Calculations on the (100) surface of CoAuAs2S2 (space group P21) (17.6 Å film) with PBE yield a mean nearest-neighbour (NN) spacing of 2.350 Å, an extent of the slab's atomic coordinates along the surface normal of 16.14 Å and a closest atom–atom distance of 2.201 Å.
With PBE, we obtain for the rutile IrO$_{2}$ (001) surface (4.8 Å film) a mean nearest-neighbour (NN) spacing of 1.922 Å, an extent of the slab's atomic coordinates along the surface normal of 3.115 Å and a closest atom–atom distance of 1.894 Å.
Calculations on the (10-10) surface of ZrRu2 (space group P63/mmc) (4.4 Å film) with PBEsol yield a mean nearest-neighbour (NN) spacing of 2.584 Å, an extent of the slab's atomic coordinates along the surface normal of 3.092 Å and a closest atom–atom distance of 2.384 Å.
Calculations on the (11-20) surface of Cd2SeTe (space group P3m1) (4.4 Å film) with PBEsol yield a mean nearest-neighbour (NN) spacing of 2.614 Å, an extent of the slab's atomic coordinates along the surface normal of 2.982 Å and a closest atom–atom distance of 2.566 Å.
With PBEsol, we obtain for the (11-20) surface of SrZrO2 (space group R3m) (3.6 Å film) a mean nearest-neighbour (NN) spacing of 2.137 Å, an extent of the slab's atomic coordinates along the surface normal of 2.162 Å and a closest atom–atom distance of 2.049 Å.
With LDA, we obtain for the orthorhombic IrPtGe$_{2}$ (100) surface (space group Pmn2$_{1}$) (7.3 Å film) a mean nearest-neighbour (NN) spacing of 2.418 Å, an extent of the slab's atomic coordinates along the surface normal of 5.693 Å and a closest atom–atom distance of 2.392 Å.
Calculations on an atomically thin sheet of orthorhombic GeSe (2 layers) with rev-vdW-DF2 yield a mean nearest-neighbour (NN) spacing of 2.553 Å, a vertical distance between the top and bottom atoms of 8.119 Å and a mean interlayer distance of 5.544 Å.
With PBE, we obtain for the rhombohedral Si$_{2}$CGe (11$\bar{2}$0) surface (space group R3m) (3.5 Å film) a mean nearest-neighbour (NN) spacing of 1.945 Å, an extent of the slab's atomic coordinates along the surface normal of 2.954 Å and a closest atom–atom distance of 1.781 Å.
Calculations on the (11-20) surface of RuNi (space group R-3m) (5.2 Å film) with r2SCAN yield a mean nearest-neighbour (NN) spacing of 2.453 Å, an extent of the slab's atomic coordinates along the surface normal of 3.591 Å and a closest atom–atom distance of 2.449 Å.
With PBEsol, we obtain for the monoclinic GeTi$_{2}$O$_{6}$ (001) surface (space group C2) (17.8 Å film) a mean nearest-neighbour (NN) spacing of 1.749 Å, an extent of the slab's atomic coordinates along the surface normal of 17.46 Å and a closest atom–atom distance of 1.637 Å.
With PBE, we obtain for the tetragonal Ta$_{3}$B$_{2}$ (100) surface (space group P4/mbm) (6.2 Å film) a mean nearest-neighbour (NN) spacing of 2.141 Å, an extent of the slab's atomic coordinates along the surface normal of 4.952 Å and a closest atom–atom distance of 1.781 Å.
With PBE+D3(BJ), we obtain for an atomically thin sheet of monoclinic Sb$_{2}$S$_{3}$ (space group C2/m) (2 layers) a mean nearest-neighbour (NN) spacing of 2.508 Å, a vertical distance between the top and bottom atoms of 15.63 Å and a mean interlayer distance of 9.012 Å.
Calculations on the monoclinic Li$_{2}$VO$_{3}$ (010) surface (space group Cc) (8.5 Å film) with PBE yield a mean nearest-neighbour (NN) spacing of 1.830 Å, an extent of the slab's atomic coordinates along the surface normal of 9.225 Å and a closest atom–atom distance of 1.630 Å.
Calculations on the tetragonal LaPt$_{2}$Si$_{2}$ (110) surface (space group P4/nmm) (8.5 Å film) with r2SCAN yield a mean nearest-neighbour (NN) spacing of 2.563 Å, an extent of the slab's atomic coordinates along the surface normal of 6.599 Å and a closest atom–atom distance of 2.407 Å.
Calculations on the orthorhombic Zr$_{2}$Ti$_{2}$NbN$_{5}$ (010) surface (space group Immm) (8.8 Å film) with PBEsol yield a mean nearest-neighbour (NN) spacing of 2.130 Å, an extent of the slab's atomic coordinates along the surface normal of 6.807 Å and a closest atom–atom distance of 2.050 Å.
With rev-vdW-DF2, we obtain for an atomically thin sheet of monoclinic CoIrCl$_{6}$ (space group C2) (1 layer) a mean nearest-neighbour (NN) spacing of 2.269 Å, a vertical distance between the top and bottom atoms of 2.571 Å and an a of 5.882 Å.
With r2SCAN, we obtain for the orthorhombic VWSi$_{4}$ (010) surface (space group Cmmm) (11.7 Å film) a mean nearest-neighbour (NN) spacing of 2.515 Å, an extent of the slab's atomic coordinates along the surface normal of 10.16 Å and a closest atom–atom distance of 2.472 Å.
Calculations on the orthorhombic FeCoB (010) surface (space group Pbcm) (7.5 Å film) with PBE yield a mean nearest-neighbour (NN) spacing of 2.038 Å, an extent of the slab's atomic coordinates along the surface normal of 6.537 Å and a closest atom–atom distance of 1.857 Å.
With PBE+D3(BJ), we obtain for an atomically thin sheet of rhombohedral TaSeS (space group R3m) (3 layers) a mean nearest-neighbour (NN) spacing of 2.511 Å, a vertical distance between the top and bottom atoms of 15.30 Å and a mean interlayer distance of 6.035 Å.
Calculations on the (311) surface of CoCu2 (space group Fm-3m) (4.9 Å film) with PBEsol yield a mean nearest-neighbour (NN) spacing of 2.365 Å, an extent of the slab's atomic coordinates along the surface normal of 3.408 Å and a closest atom–atom distance of 2.332 Å.
Calculations on the (11-20) surface of CdMgSSe (space group P3m1) (4.2 Å film) with PBEsol yield a mean nearest-neighbour (NN) spacing of 2.431 Å, an extent of the slab's atomic coordinates along the surface normal of 2.563 Å and a closest atom–atom distance of 2.383 Å.
Calculations on the rhombohedral Al$_{2}$PAs (11$\bar{2}$0) surface (space group R3m) (11.9 Å film) with PBE yield a mean nearest-neighbour (NN) spacing of 2.390 Å, an extent of the slab's atomic coordinates along the surface normal of 10.61 Å and a closest atom–atom distance of 2.336 Å.
Calculations on the trigonal Mg$_{2}$CdZnO$_{4}$ (11$\bar{2}$0) surface (space group P3m1) (5.0 Å film) with PBE yield a mean nearest-neighbour (NN) spacing of 1.959 Å, an extent of the slab's atomic coordinates along the surface normal of 3.768 Å and a closest atom–atom distance of 1.882 Å.
With r2SCAN, we obtain for the orthorhombic In$_{2}$GaP$_{2}$As (010) surface (space group Imm2) (18.4 Å film) a mean nearest-neighbour (NN) spacing of 2.443 Å, an extent of the slab's atomic coordinates along the surface normal of 16.67 Å and a closest atom–atom distance of 2.362 Å.
Calculations on the rhombohedral Li$_{3}$Ga$_{2}$ (0001) surface (space group R$\bar{3}$m) (13.8 Å film) with PBEsol yield a mean nearest-neighbour (NN) spacing of 2.620 Å, an extent of the slab's atomic coordinates along the surface normal of 12.52 Å and a closest atom–atom distance of 2.573 Å.
With PBEsol, we obtain for the 211 MAX phase V$_{2}$AlC (10$\bar{1}$0) surface (7.5 Å film) a mean nearest-neighbour (NN) spacing of 2.141 Å, an extent of the slab's atomic coordinates along the surface normal of 6.715 Å and a closest atom–atom distance of 1.944 Å.
Calculations on the monoclinic In$_{5}$P$_{3}$As$_{2}$ (010) surface (space group Cm) (8.6 Å film) with PBE yield a mean nearest-neighbour (NN) spacing of 2.578 Å, an extent of the slab's atomic coordinates along the surface normal of 7.100 Å and a closest atom–atom distance of 2.548 Å.
With PBE, we obtain for a (111) slab of Pt (about 12 Å thick, with Cu for the outermost Pt) a mean nearest-neighbour (NN) spacing of 2.660 Å, a vertical distance between the top and bottom atoms of 8.796 Å and a distance from a substituted site to the nearest host atom in the film of 2.624 Å.
Calculations on an atomically thin sheet of α-PbO (space group P4/nmm) (4 layers) with rev-vdW-DF2 yield a mean nearest-neighbour (NN) spacing of 2.339 Å, a vertical distance between the top and bottom atoms of 17.91 Å and a mean interlayer distance of 5.167 Å.
Calculations on the rhombohedral Pb$_{5}$S$_{3}$SeTe (11$\bar{2}$0) surface (space group R3m) (6.4 Å film) with PBEsol yield a mean nearest-neighbour (NN) spacing of 2.715 Å, an extent of the slab's atomic coordinates along the surface normal of 4.626 Å and a closest atom–atom distance of 2.519 Å.
Calculations on a sheet of MgHgI4 (space group P21/m) (1 layer) with PBE+D3(BJ) yield a mean nearest-neighbour (NN) spacing of 2.775 Å, a vertical distance between the top and bottom atoms of 3.654 Å, an a of 4.319 Å and a cell parameter along the b axis of 8.594 Å.
Calculations on the β-FeB (001) surface (space group Pnma) (8.0 Å film) with PBE yield a mean nearest-neighbour (NN) spacing of 1.918 Å, an extent of the slab's atomic coordinates along the surface normal of 7.010 Å and a closest atom–atom distance of 1.664 Å.